When W migration by the vacancy mechanism in RhAl (Pm-3m) (on Rh's site, paired with a vacancy of Rh) is calculated with optB86b-vdW on r2SCAN geometries (remark: not checked against measurements), the solute–vacancy binding enthalpy at 0 K (positive when the pair is bound) is -0.03 eV.
We ran PBEsol on r2SCAN geometries on Nb migration by the vacancy mechanism in TiSi2 (Cmcm) (on Ti's site, paired with a vacancy of Ti, axes a < c < b) (remark: not checked against measurements) and found that its solute–vacancy binding enthalpy at 0 K (positive when the pair is bound) is 0.14 eV.
When W diffusion by exchange with a vacancy in HfB2 (P6/mmm) (occupying the Hf lattice site, associated with a missing Hf atom) is calculated with PBEsol on r2SCAN geometries (remark: not checked against measurements; may not be converged with the cell's size), the solute–vacancy binding enthalpy at 0 K (positive when the pair is bound) is 0.65 eV.
When Pt diffusion by exchange with a vacancy in Al3Ni2 (P-3m1) (occupying the Al lattice site, associated with a missing Al atom) is calculated with RPBE on r2SCAN geometries (remark: not checked against measurements; the host rearranges differently round the pair and the lone vacancy; in the lowest pair an atom of Ni has filled the Al vacancy and left its own site empty), the solute–vacancy binding enthalpy at 0 K (positive when the pair is bound) is 0.42 eV.
We ran RPBE on r2SCAN geometries on Sn diffusion by exchange with a vacancy in WC (P-6m2) (occupying the W lattice site, associated with a missing W atom) (remark: not checked against measurements) and found that its solute–vacancy binding enthalpy at 0 K (positive when the pair is bound) is 0.82 eV.
When Fe diffusion by exchange with a vacancy in Al2Pt (Fm-3m) (occupying the Al lattice site, associated with a missing Al atom) is calculated with DFT (r2SCAN) (remark: not checked against measurements), the solute–vacancy binding enthalpy at 0 K (positive when the pair is bound) is -0.01 eV.